DFT results

| Formula | Case | Functional | Remark | Minimum energy thermochemically required for the reaction at 0 K [eV] |
|---|---|---|---|---|
| reaction Sn(SiH3)2(g) + e⁻ → Sn(SiH3)(g) + SiH3⁻(g) | - | r2SCAN-D4//ωB97X-D3(BJ) | not checked against measurements | 0.80 |
| dissociative ionization of gas-phase SiH2Br2 by electron impact to give SiHBr2⁺ + H + 2e⁻ | - | B2GP-PLYP-D3(BJ)//ωB97X-D3(BJ) | not checked against measurements | 11.29 |
| the gas-phase dissociative ionization e⁻ + La(NH2) → La⁺ + NH2 + 2 e⁻ | - | r2SCAN-D4//ωB97X-D3(BJ) | not checked against measurements; an atom's spin-orbit lowering may be too small | 9.36 |
| gas-phase dissociative electron attachment e⁻ + SeHEt → SeH + C2H5⁻ | - | CCSD(T)//ωB97X-D3(BJ) | not checked against measurements | 2.84 |
| gas-phase EI fragmentation pathway WCl6 + e⁻ → WCl5 + Cl⁺ + 2e⁻ | - | PBE0-D3(BJ)//ωB97X-D3(BJ) | not checked against measurements | 15.15 |
| dissociative electron attachment to gas-phase SiF3(NH2) producing SiF3⁻ and NH2 | - | ωB97M-V//ωB97X-D3(BJ) | not checked against measurements | 2.61 |
| electron-impact fragmentation of InCl2(OSiH3) gas into the cation InCl(OSiH3)⁺ and the atomic anion Cl⁻ | - | PBE0-D3(BJ)//ωB97X-D3(BJ) | not checked against measurements | 8.01 |
| gas-phase ion-pair formation e⁻ + SiBr(OMe)2 → Si(OMe)2⁺ + Br⁻ + e⁻ | - | ωB97M-V//ωB97X-D3(BJ) | not checked against measurements | 7.22 |
| gas-phase EI fragmentation pathway CH3I + e⁻ → CH3 + I⁺ + 2e⁻ | - | CCSD(T)//ωB97X-D3(BJ) | - | 12.57 |
| the gas-phase ion-pair formation e⁻ + nPrCHO → CH2CHO⁻ + C2H5⁺ + e⁻ | parent molecule: butanal | r2SCAN-D4//ωB97X-D3(BJ) | not checked against measurements | 9.65 |
| the gas-phase dissociative ionization e⁻ + SnCl2(OMe) → SnCl(OMe) + Cl⁺ + 2 e⁻ | - | PBE0-D3(BJ)//ωB97X-D3(BJ) | not checked against measurements | 14.85 |
| the gas-phase dissociative ionization e⁻ + FeCl(CO)4 → Fe(CO)4⁺ + Cl + 2 e⁻ | - | PBE0-D3(BJ)//ωB97X-D3(BJ) | not checked against measurements; a ground state's spin is unsure | 10.36 |
| gas-phase dissociative ionization e⁻ + HfF4(py) → HfF3(py) + F⁺ + 2 e⁻ | py: pyridine | B2GP-PLYP-D3(BJ)//ωB97X-D3(BJ) | not checked against measurements | 24.13 |
| gas-phase dissociative electron attachment e⁻ + GeH2(SMe2) → GeH(SMe2) + H⁻ | - | CCSD(T)//ωB97X-D3(BJ) | not checked against measurements | 2.27 |
| electron-impact fragmentation of AlCl3(PH3) gas into the cation AlCl2(PH3)⁺ and the atomic anion Cl⁻ | - | r2SCAN-D4//ωB97X-D3(BJ) | not checked against measurements | 7.91 |
| gas-phase ion-pair formation e⁻ + Mo(EtCp)(CO)2 → Mo(EtCp)(CO)⁻ + CO⁺ + e⁻ | - | B2GP-PLYP-D3(BJ)//ωB97X-D3(BJ) | not checked against measurements; a ground state's spin is unsure; spin-contaminated; an electronic state is unsure | 15.57 |